{"compound": "[TaCl6]⁻ in aqueous solution", "system": "singlet state, octahedral geometry", "method": "B3LYP-D4/C-PCM with no outer waters", "bond length from Ta to Cl [Å]": 2.386}
{"compound": "[TaOCl(OH)3(H2O)]⁻ in aqueous solution", "system": "S = 0 state in a distorted octahedral environment", "method": "B3LYP-D4/C-PCM with no outer waters", "bond length from Ta to Cl [Å]": 2.754, "bond length from Ta to oxo [Å]": 1.773, "shortest bond length from Ta to hydroxide [Å]": 1.964, "longest bond length from Ta to hydroxide [Å]": 1.990, "bond length from Ta to water [Å]": 2.288}